r2SCAN meta-GGA predicts that orthorhombic BiWSc2O8 [Cmmm, #65] has a formation energy of -2.6 eV/atom.